First-principles data

1. (001) face of silicon (2×1 structure, rest of the surface covered with H), band of the C-C stretch of CH bonded to C and Si (one mode per cell) at the reacting site after the step C2H2(g) → C2H2* (at the two atoms of one dimer (bare Si and bare Si)), 2.4 nm² cell: r2SCAN+rVV10 (remark: the product may have lower forms) harmonic wavenumber 1482 cm-1, harmonic wavenumber with D in place of H 1452 cm-1